Simulation summary

According to r2SCAN+rVV10, the hexagonal Mg (0001)/cubic Na2Se (111) interface (remark: this method failed a lab check: work of separation) has a work of separation of 0.331 J/m².
According to r2SCAN+rVV10 with HSE06 band edges, P63/mmc MoS2(0001) on P42/mnm TiO2(101) has a valence offset (film less substrate) of 1.75 eV and a conduction offset (film less substrate) of -0.183 eV.
At the r2SCAN+rVV10 level, the tetragonal PtS (100)/orthorhombic Sr2PdO3 (001) interface shows a work of separation of 1.41 J/m², a shortest distance across of 1.93 Å and an interface dipole of 1.76 eV.
At the r2SCAN+rVV10 with HSE06 band edges level, cubic Rb3AuO (110) with an orthorhombic GdAlO3 (001) overlayer (remark: 4f levels left out) shows a valence offset (film less substrate) of -1.30 eV and a conduction offset (film less substrate) of 4.56 eV.